Task: estimate the WC result for the (010) surface of FeNiB2 [P21/m] (9.0 Å film) (remark: doubtful).
Answer: density of states within about 0.2 eV of the Fermi level 0.446 states/eV per atom

Task: estimate the PBEsol result for rock-salt HfN [Fm-3m].
Answer: density of states within about 0.2 eV of the Fermi level 0.298 states/eV per atom and mean Fermi velocity 11.06 10⁵ m/s

Q: What does PBEsol give for hexagonal nickel monoantimonide(101̄0) (thickness t = 10.2 Å)?
A: The density of states within about 0.2 eV of the Fermi level is 0.638 states/eV per atom.

Q: What does PBEsol give for a (100) film of HfTiSi2 (about 7 Å thick (on the ordered crystal's own axes), with Nb for the outermost Ti)?
A: The density of states within about 0.2 eV of the Fermi level is 0.670 states/eV per atom.

Q: What does PBE give for rock-salt titanium mononitride(001) [Fm3̄m] (thickness t = 18.9 Å)?
A: The density of states within about 0.2 eV of the Fermi level is 0.391 states/eV per atom.

Q: What does PBE give for WC-type TaC [P-6m2]?
A: The density of states within about 0.2 eV of the Fermi level is 0.839 states/eV per atom and the mean Fermi velocity is 3.632 10⁵ m/s.

Q: What does r2SCAN give for the (100) surface of LaRhGe3 [I4mm] (4.4 Å film)?
A: The density of states within about 0.2 eV of the Fermi level is 0.637 states/eV per atom.

Task: estimate the LDA result for the praseodymium iron gallium antimonide PrFe₂GaSb [I4mm] (remark: doubtful).
Answer: density of states within about 0.2 eV of the Fermi level 0.998 states/eV per atom

Task: estimate the PBE+SOC result for hexagonal close-packed lutecium(0001) (thickness t = 8.2 Å).
Answer: density of states within about 0.2 eV of the Fermi level 2.164 states/eV per atom

Q: What does rev-vdW-DF2 give for HfTaCN(112̄0) [R3m] (thickness t = 7.9 Å)?
A: The density of states within about 0.2 eV of the Fermi level is 0.427 states/eV per atom.

Task: estimate the PBE result for a (100)-oriented surface of WMo intermetallic [Cmmm] (thickness t = 9.5 Å).
Answer: density of states within about 0.2 eV of the Fermi level 1.040 states/eV per atom

Task: estimate the r2SCAN result for full-Heusler MnRh₂Ge(110) (thickness t = 6.4 Å).
Answer: density of states within about 0.2 eV of the Fermi level 0.565 states/eV per atom, spin polarisation near the Fermi level -0.57 % and largest spin moment on one atom 4.167 μB

Task: estimate the r2SCAN+rVV10 result for a 2D sheet of hafnium tantalum telluride HfTaTe₄ [P2/m] (N = 2 layers).
Answer: density of states within about 0.2 eV of the Fermi level 0.495 states/eV per atom

Q: What does r2SCAN give for the indium aluminum phosphide InAl₂P₃ [P3m1]?
A: The density of states within about 0.2 eV of the Fermi level is 0.333 states/eV per atom.

Q: What does rVV10 give for a (101̄0)-oriented surface of titanium molybdenum nitride TiMoN₂ [P3̄m1] (thickness t = 7.3 Å)?
A: The density of states within about 0.2 eV of the Fermi level is 0.580 states/eV per atom.

Q: What does PBE+SOC give for a (110)-oriented surface of NaPb intermetallic [P4/mmm] (thickness t = 7.1 Å)?
A: The density of states within about 0.2 eV of the Fermi level is 0.679 states/eV per atom.